Computed values

We ran rSCAN on NaMoS3 in Pm-3m (at 6 GPa) and found that its density of electronic states g(E) within roughly 0.2 eV on either side of the Fermi level is 0.485 states/eV per atom. We ran DFT-PBEsol on PdAuAg6 in P4/mmm (under uniaxial strain of -1% in the [001] direction) and found that its density of electronic states g(E) within roughly 0.2 eV on either side of the Fermi level is 0.236 states/eV per atom, its elastic strain energy is 0.255 meV/atom and its σ (uniaxial, tension positive) is -0.574 GPa. We ran DFT-PBEsol on RuTiCN in P63mc and found that its density of electronic states g(E) within roughly 0.2 eV on either side of the Fermi level is 0.458 states/eV per atom. We ran SCAN on NbZrV2Si4 in Pmm2 (pressure: 12 GPa) and found that its density of electronic states g(E) within roughly 0.2 eV on either side of the Fermi level is 0.582 states/eV per atom. We ran DFT-PBE on Au in Im-3m and found that its density of electronic states g(E) within roughly 0.2 eV on either side of the Fermi level is 0.292 states/eV per atom and its mean magnitude of the group velocity on the Fermi surface is 13.76 10⁵ m/s. We ran DFT-PBEsol on HfMo2 in Fd-3m (-0.5% uniaxial strain along [110]) and found that its density of electronic states g(E) within roughly 0.2 eV on either side of the Fermi level is 0.517 states/eV per atom, its elastic strain energy is 0.313 meV/atom and its σ (uniaxial, tension positive) is -1.036 GPa. We ran DFT-r2SCAN on hcp Ti (+2.4% biaxial (0001) strain at constant perpendicular cell length) and found that its density of electronic states g(E) within roughly 0.2 eV on either side of the Fermi level is 0.872 states/eV per atom and its mean magnitude of the group velocity on the Fermi surface is 3.293 10⁵ m/s. We ran DFT (LDA) on V2WNb2C5 in R-3m and found that its density of electronic states g(E) within roughly 0.2 eV on either side of the Fermi level is 0.517 states/eV per atom. When HfAg5Sn2 in Pmm2 (+2% biaxial (100) strain at constant perpendicular cell length) is calculated with DFT-PBEsol, the density of electronic states g(E) within roughly 0.2 eV on either side of the Fermi level is 0.434 states/eV per atom, the elastic strain energy is 9.967 meV/atom and the average of the two in-plane principal stresses (tension taken as positive) is 4.032 GPa. When B2 NiAl (under biaxial strain of +1.5% in the (001) plane) is calculated with revPBE, the density of electronic states g(E) within roughly 0.2 eV on either side of the Fermi level is 0.444 states/eV per atom, the mean magnitude of the group velocity on the Fermi surface is 7.023 10⁵ m/s and the average of the two in-plane principal stresses (tension taken as positive) is 2.191 GPa. When Co5Pt2Cu in P3m1 (under biaxial strain of +1.5% in the (0001) plane) is calculated with DFT-PBE, the density of electronic states g(E) within roughly 0.2 eV on either side of the Fermi level is 0.917 states/eV per atom, the spin polarization near the Fermi level is -62.37 % and the largest single-site spin moment (m_max) is 1.903 μB. We ran PW91 on a two-dimensional structure of ZrVSe2Te2 (biaxially strained in plane by +0.8%) and found that its density of electronic states g(E) within roughly 0.2 eV on either side of the Fermi level is 0.569 states/eV per atom, its spin polarization near the Fermi level is 64.25 % and its largest single-site spin moment (m_max) is 1.293 μB. When Sn2ZnTe3 in P-3m1 is calculated with vdW-DF-cx (remark: doubtful), the density of electronic states g(E) within roughly 0.2 eV on either side of the Fermi level is 0.163 states/eV per atom. We ran DFT-PBE on a two-dimensional structure of Zr2WHfSe8 (remark: doubtful: the average over energy may be far from the value at the Fermi level itself, and can even change the other way) and found that its density of electronic states g(E) within roughly 0.2 eV on either side of the Fermi level is 0.526 states/eV per atom. When Au3AgIn in P3m1 (under biaxial strain of +1% in the (0001) plane) is calculated with LAK, the density of electronic states g(E) within roughly 0.2 eV on either side of the Fermi level is 0.298 states/eV per atom. When LuGaGe in P-6m2 (in the NdGaGe lattice) is calculated with DFT-r2SCAN, the density of electronic states g(E) within roughly 0.2 eV on either side of the Fermi level is 0.449 states/eV per atom and the mean magnitude of the group velocity on the Fermi surface is 6.019 10⁵ m/s. We ran TPSS on Pt6GeSi2 in P-62m and found that its density of electronic states g(E) within roughly 0.2 eV on either side of the Fermi level is 0.204 states/eV per atom. We ran PBE+SOC on In5Sn in R32 (-1% biaxial strain in the (0001) plane) (remark: doubtful: the k-mesh, or the interpolation on it, may be too coarse) and found that its density of electronic states g(E) within roughly 0.2 eV on either side of the Fermi level is 0.531 states/eV per atom. We ran DFT-r2SCAN on PtCo2NiB4 in Pm (-0.5% biaxial strain in the (100) plane) and found that its density of electronic states g(E) within roughly 0.2 eV on either side of the Fermi level is 0.484 states/eV per atom, its elastic strain energy is 0.532 meV/atom and its average of the two in-plane principal stresses (tension taken as positive) is -1.864 GPa. We ran DFT (LDA) on Zr2SnC MAX phase in P63/mmc and found that its density of electronic states g(E) within roughly 0.2 eV on either side of the Fermi level is 0.378 states/eV per atom. We ran DFT-PBE on NbRu in P-6m2 (on the lattice of NbCu) and found that its density of electronic states g(E) within roughly 0.2 eV on either side of the Fermi level is 1.261 states/eV per atom and its mean magnitude of the group velocity on the Fermi surface is 4.210 10⁵ m/s. When CuO in P42/mmc (under biaxial strain of -1.2% in the (001) plane) is calculated with DFT-PBEsol, the density of electronic states g(E) within roughly 0.2 eV on either side of the Fermi level is 0.552 states/eV per atom, the mean magnitude of the group velocity on the Fermi surface is 3.038 10⁵ m/s, the elastic strain energy is 2.168 meV/atom and the average of the two in-plane principal stresses (tension taken as positive) is -2.370 GPa. We ran DFT-PBEsol on Ru2Co3Ni3 in P-4m2 (in the Fe2Co3Ni3 lattice) and found that its density of electronic states g(E) within roughly 0.2 eV on either side of the Fermi level is 1.488 states/eV per atom, its spin polarization near the Fermi level is -6.91 % and its largest single-site spin moment (m_max) is 1.058 μB. We ran DFT-r2SCAN on TiMo3N4 in P-6m2 (+3% biaxial (11-20) strain at constant perpendicular cell length) and found that its density of electronic states g(E) within roughly 0.2 eV on either side of the Fermi level is 0.430 states/eV per atom, its elastic strain energy is 43.88 meV/atom and its average of the two in-plane principal stresses (tension taken as positive) is 22.16 GPa. When Sr2BiTaO6 in P4/mmm (at 12 GPa) is calculated with r2SCAN+rVV10, the density of electronic states g(E) within roughly 0.2 eV on either side of the Fermi level is 0.115 states/eV per atom. We ran DFT-r2SCAN on ZnGeN2 in Ima2 (pressure: 15 GPa) and found that its density of electronic states g(E) within roughly 0.2 eV on either side of the Fermi level is 0.049 states/eV per atom. When Mn in Im-3m is calculated with DFT-PBEsol, the density of electronic states g(E) within roughly 0.2 eV on either side of the Fermi level is 1.990 states/eV per atom, the mean magnitude of the group velocity on the Fermi surface is 2.850 10⁵ m/s, the spin polarization near the Fermi level is 40.53 % and the largest single-site spin moment (m_max) is 0.704 μB. When Mn (α-Mn, I-43m) is measured, the ordered moment is 1.9 μB (for Mn, first of four inequivalent Mn sites). We ran DFT-PBEsol on AuIn3 in C2/m and found that its density of electronic states g(E) within roughly 0.2 eV on either side of the Fermi level is 0.407 states/eV per atom and its mean magnitude of the group velocity on the Fermi surface is 9.608 10⁵ m/s. We ran DFT-PBE on NiAg2Al5 in Pmm2 (under biaxial strain of +2.4% in the (001) plane) and found that its density of electronic states g(E) within roughly 0.2 eV on either side of the Fermi level is 0.317 states/eV per atom. We ran PBE+D3(BJ) on WSe3 in Pm-3m and found that its density of electronic states g(E) within roughly 0.2 eV on either side of the Fermi level is 0.740 states/eV per atom and its relative energy E_rel (reference: P-421m structure) is 183.7 meV/atom. When Ru2CoNi in P-6m2 is calculated with DFT-PBEsol, the density of electronic states g(E) within roughly 0.2 eV on either side of the Fermi level is 1.085 states/eV per atom, the spin polarization near the Fermi level is 6.10 %, the largest single-site spin moment (m_max) is 0.916 μB, the direction-averaged ωp is 6.334 eV, the in-plane Drude plasma frequency is 7.059 eV and the unscreened plasma frequency along c is 4.550 eV. When L12 Pd3Au in Pm-3m is calculated with RPBE, the density of electronic states g(E) within roughly 0.2 eV on either side of the Fermi level is 1.316 states/eV per atom.